Simulation summary

rev-vdW-DF2 run on α-cristobalite SiO2(101) with a single-silanol density of 4.9 nm⁻², band of the bend of OH bonded to Hf and Si (one mode per cell) at the reacting site after the step Hf-O-H* + Ti(OMe)4 → Hf-O-Ti(OMe)3* + MeOH (earlier: HfCl4 binds at O-H and loses Cl as HCl, then H2O replaces the grafted group's Cl with OH, releasing HCl (three times)), 1.6 nm² cell (remark: not checked against measurements; the product may have lower forms) finished: out-of-plane IR intensity per cell = 0.5 km/mol